First-principles data

Crystal  Space group  Case  Functional  Remark  Result
elementary step CH<sub>3</sub>CH<sub>2</sub>C* → CH<sub>3</sub>CHC* + H* on β-Mo<sub>2</sub>N(001) (Mo/N termination)  -  -  optB88-vdW//rev-vdW-DF2  not checked against measurements  reaction energy (each species adsorbed separately) -0.12 eV
electron-impact ion-pair formation from gas-phase GeFI<sub>2</sub> giving GeI<sub>2</sub>⁺ and F⁻  -  -  r2SCAN-D4//ωB97X-D3(BJ)  not checked against measurements  thermochemical threshold energy at 0 K 9.12 eV
amorphous In-Zn oxide (In:Zn = 1:5)  -  Zn atom (bonded to 4 O at 1.91 to 2.01 Å) (the lower in coupling of 2 such), defect-free, quenched sample 2  HSE06 on r2SCAN geometries  such values missed their lab check; a learned potential made the glass  quadrupole coupling C_Q of ⁶⁷Zn -20.8 MHz
Mg at the Rh(111)/α-quartz SiO<sub>2</sub>(0001) coincidence interface with O-terminated SiO<sub>2</sub>  -  solute on the most compressed Rh site, one per 0.81 nm², 13:4 cell match, 13.9° rotation, SiO<sub>2</sub> strain -1.5% and -1.5%  DFT-r2SCAN  not checked against measurements; an idealized interface, with no sites tried inside the SiO2; a lower, rearranged form isn't counted  segregation energy from a substitutional site in bulk Rh (negative if bound) -1.82 eV
amorphous In-Ga-Zn oxide (In:Ga:Zn = 2:2:1)  -  Ga atom (bonded to 4 O; 2.54 Å from the defect) at interstitial H (charge +1; as a hydroxyl; nearest metals Ga at 2.5 Å, Ga at 2.5 Å, In at 2.6 Å, Ga at 2.7 Å and In at 3.1 Å)  DFT-r2SCAN  not checked against measurements; a learned potential made the glass; without the cell's charged background, about 0.2 eV higher per unit of positive charge; with the core hole its sign may differ  initial-state Ga 1s binding-energy shift (relative to its element's mean in the defect-free film) -0.13 eV; initial-state Ga 1s binding-energy shift (relative to the same atom without the defect) 0.05 eV
O-deficient site (V_O) with added F close to the a-HfO<sub>2</sub>/a-InGaZn<sub>4</sub>O<sub>7</sub> interface  -  at a depth of 5.4 Å in amorphous HfO<sub>2</sub> from interface 1  DFT-HSE06  one site in one model  net spin moment (charge state +1) 0.00 μB; length of the F atom's shortest bond, to Hf (charge state +1) 2.192 Å; intrinsic atomic orbital (IAO) charge of the F atom (charge state +1) -0.48 e
the reaction Co(CH2CCH2)(CO)* → Co(CH2CCH2)* + CO* on Co(0001)  -  -  harmonic transition-state theory on r2SCAN+rVV10//rev-vdW-DF2  the same calculation in rev-vdW-DF2 missed its lab check on barriers  log10 of the forward rate constant in s⁻¹ (200 °C) 8.9; log10 of the forward rate constant in s⁻¹ (300 °C) 9.7; log10 of the forward rate constant in s⁻¹ (400 °C) 10.2; log10 of the backward rate constant in s⁻¹ (300 °C, per site at unit coverages) 8.7
amorphous InGaZnO4 (cooled at 3 K/ps)  -  Zn atom (bonded to 4 O; 2.12 Å from the defect) at an O vacancy (charge +2; the missing O was bonded to 1 Ga and 2 Zn; nearest metals Ga at 2.0 Å, Zn at 2.1 Å, Zn at 2.7 Å, Ga at 3.1 Å and Ga at 3.1 Å)  HSE06 on r2SCAN geometries  such values missed their lab check; a learned potential made the glass; the structure isn't a minimum in HSE06; includes a lasting rearrangement of the glass; the sign means little, as η is near 1  quadrupole coupling C_Q of ⁶⁷Zn 14.9 MHz
the second transition state in the aqueous cleavage of the Si-C bond of Si(CH2SiH3)(OH)2-CH2SiH3 (a cluster model of SiC or SiCO) by F⁻  -  3 further explicit waters, etchant at 1 mol/L, associative path; at this point: Si-C breaks and H transfer  B3LYP-D4/C-PCM  -  Si-C distance (bond to the leaving group) 2.780 Å; magnitude of the imaginary frequency 276 cm-1
three-coordinated Ge defect (2 × Ge, 1 × O neighbors) near the interface of Ge(001) with GeO<sub>2</sub>  -  0.9 Å into the Ge from interface 1, total charge +1, reaction: Ge-H + H on an anion → bare Ge + H2  r2SCAN + harmonic transition-state theory  one path at one site in one model; the reactants have a lower arrangement; only H's modes are counted; no tunnelling; not checked against measurements  kinetic isotope effect on the forward rate, hydrogen over deuterium (at 125 °C) 3.4; kinetic isotope effect on the forward rate, hydrogen over deuterium (at 400 °C) 2.2
polar Pca2_1 Hf<sub>0.5</sub>Zr<sub>0.5</sub>O<sub>2</sub>(111) slab between the (0001) faces of two ruthenium electrodes shorted together  -  6 cation planes thick, ordered alloy, hcp Ru strained to fit the film, abrupt single-domain model, polarization counted from cubic fluorite, polarized from bottom to top, with one added O atom just above cation plane 5 from the bottom (by its place in the cubic fluorite), one per 45 Å², neutral cell  r2SCAN+rVV10  not checked against measurements  formation energy of the added O (relative to O2 at 0 K, uncorrected) 1.22 eV; number of electrons that the defect gives the bottom electrode's own atoms (Bader) 0.04; number of electrons that the defect gives the top electrode's own atoms (Bader) -0.15; Bader charge of the added O -0.70 e
the gas-phase reaction Hf(N(CH3)2)4 → HfH(N(CH3)2)3 + CH3NCH2  -  -  ωB97M-V//PBE0-D3(BJ)  not checked against measurements  reaction enthalpy at 298 K 186.1 kJ/mol
clean Si(001)-2×1, strained by −3.0% in its plane  -  neutral C atom on Si's site, 2.22 nm² cell  r2SCAN+rVV10  includes a rearrangement of the surface  change in the cell's outward dipole (with C in the third atomic layer (under a dimer row), from the slab with C in the ninth atomic layer) -0.01 e Å
dissociation of adsorbed RuHF4 into adsorbed RuF4 and H on Ru(0001)  -  -  rev-vdW-DF2  further bonds break past the saddle  Ru-H distance in the transition state (breaking bond) 2.23 Å; magnitude of the transition state's imaginary frequency (rigid slab) 525 cm-1; net Bader charge on the adsorbate in the transition state -1.28 e; zero-point correction to the forward barrier -0.08 eV
NH<sub>2</sub> adlayer on Si-terminated C54-TiSi<sub>2</sub>(111)  -  lateral cell area: 1.36 nm²  RPBE//rev-vdW-DF2  not checked against measurements; the surface itself rearranges; lies above a mixture of thinner and denser layers in rev-vdW-DF2  mean formation energy per adsorbate (7.3 per nm², against NH3(g) and H2(g)) -0.14 eV; mean formation energy per adsorbate (8.8 per nm², against NH3(g) and H2(g)) -0.04 eV
an adatom of C on free-standing monolayer InSe  -  -  r2SCAN+rVV10  the same atoms are lower as another defect; such values missed their lab check  transition level above valence band (+2/+1) -0.86 eV; transition level below conduction band (+2/+1) 2.93 eV; transition level relative to the vacuum level (+2/+1) -7.13 eV; transition level above valence band (+1/0) 0.48 eV; transition level below conduction band (+1/0) 1.59 eV; transition level relative to the vacuum level (+1/0) -5.79 eV
SiMe3(NEt2) adsorbed on Si0.5Ge0.5(100)-(2×1), with one H on each dimer atom  -  associative (non-dissociative) adsorption at 0.82 nm⁻²  ωB97M-V//r2SCAN+rVV10  not checked against measurements; one random arrangement of the alloy  adsorption energy (negative if bound) -0.70 eV
non-crystalline In–Ga–Zn oxide with [In]:[Ga]:[Zn] = 3:2:1  -  Ga atom (with a share of the trapped electrons; neighbours O at 1.85, 1.89 and 1.92 Å; nearest metal In at 2.69 Å; 1.4 Å from the defect) at an O vacancy (charge 0; the missing O was bonded to 3 In and 1 Ga; nearest metals Ga at 1.4 Å, In at 1.8 Å, In at 2.3 Å, In at 2.9 Å and Ga at 3.7 Å)  LAK ΔSCF on r2SCAN geometries  not checked against measurements; a learned potential made the glass; the structure isn't a minimum in HSE06  core-level Ga 2p binding-energy shift (relative to its element's mean in the defect-free film) -0.55 eV
gas-phase dissociation iPr-fmd → CH3CHNCHNCH(CH3)2 + CH3  -  parent molecule: the neutral radical of the N,N'-diisopropylformamidinato ligand  CCSD(T)//ωB97X-D3(BJ)  not checked against measurements  bond dissociation energy at 0 K 1.05 eV
O-site vacancy at the (010)-plane 180° domain wall in Pca2₁ orthorhombic Hf<sub>0.5</sub>Zr<sub>0.5</sub>O<sub>2</sub>  -  with the tetragonal pattern kept and the polar layers in register, cations ordered in planes that alternate along c, at +1% biaxial strain across the polar axis, charge +2, defect at (0.25, 0.75, 0.25) of the non-polar parent's cell, 3-fold O site, one defect per 53 Å² of wall, wall moving with oxygen staying in its cation tetrahedron  r2SCAN+rVV10  not checked against measurements  barrier for the same area of wall without the defect 0.187 eV
Mo5As4  I4/m  r2SCAN structure  LAK  -  product ρλ of resistivity and mean free path (constant mean free path, along a) 39.4 ×10⁻¹⁶ Ω m²; product ρλ of resistivity and mean free path (constant mean free path, along c) 9.60 ×10⁻¹⁶ Ω m²; product ρλ of resistivity and mean free path (constant mean free path, from the conductivity's mean over directions) 19.4 ×10⁻¹⁶ Ω m²
(0001) face of beta-Si<sub>3</sub>N<sub>4</sub> carrying 6.0 NH<sub>2</sub> sites and 6.0 NH sites per nm²  -  band of the antisymmetric Si-N stretch of N bonded to Hf and two Si (one mode per cell) at the reacting site after the step N-H* + Hf(OMe)4 → N-Hf(OMe)3* + MeOH, A<sub>cell</sub> = 1.5 nm²  r2SCAN+rVV10  not checked against measurements; the product may have lower forms  infrared intensity (per cell, field normal to the surface) 52 km/mol
Br2 adsorbed on fluorinated monoclinic HfO2(-111), with 18.3 F per nm²  -  coverage 0.76 per nm², intact  ωB97M-V//r2SCAN+rVV10  not checked against measurements; the surface is metastable, as it has a lower form  adsorption energy (negative if bound) -0.44 eV
GaAs  F-43m, cubic  He interstitial at the (111) CTB, rotation twin, q = 0  HSE06 on r2SCAN geometries (VASP)  not checked against measurements  segregation energy (on the lowest site in the fault, negative if bound) -0.206 eV